Formula; Case; Functional; Remark; Result
clean monoclinic HfO2(001) surface; C atom (bonded to 2 H and C, and to Hf of the surface) of intact adsorbed C2H4, coverage 0.95 per nm²; PBEsol ΔSCF on r2SCAN+rVV10 geometries; "not checked against measurements; the surface is metastable, as it has a lower form; a bond of the surface opens"; C 1s XPS chemical shift referenced to the C atom bonded to C and 2 H in the free C2H4 molecule -2.11 eV
alpha-quartz SiO2(0001) bearing 9.7 geminal silanol groups per square nanometer; "C atom (in a molecule with no bond to the surface; bonded to 3 H and C) of intact adsorbed acetic acid, coverage 0.70 per nm²"; HSE06 ΔSCF on r2SCAN+rVV10 geometries; not checked against measurements; C 1s XPS chemical shift referenced to the C atom bonded to C and 3 H in the free AcOH molecule 0.12 eV
pristine Mo(110); "C atom (bonded to H and 2 C, and to Mo of the surface; C-C 1.49 Å, C-surface Mo 2.09 Å; one of 2 alike) of intact adsorbed Mo(C6H6)2, coverage 0.89 per nm²"; RPBE ΔSCF on r2SCAN+rVV10 geometries; "not checked against measurements; partly dissociated, with a bond stretched by over 18%"; core-level C 1s binding-energy shift (relative to C bonded to H, 2 C and Mo in gaseous Mo(C6H6)2, after adding the adsorbate-free surface's work function) -1.60 eV
amorphous Si3N4 terminated with 4.3 F and 4.3 NH per nm²; "C atom (bonded to H, N and C; one of 2 alike) of intact adsorbed pyridine, coverage 0.86 per nm²"; PBEsol ΔSCF on r2SCAN+rVV10 geometries; "not checked against measurements; one small patch, and a learned potential made the glass; the surface is metastable, as it has a lower form; less sure, as electrons probably drifted into a level that the hole pulls down"; C 1s XPS binding-energy shift relative to C bonded to H, N and C in gaseous C5H5N 0.37 eV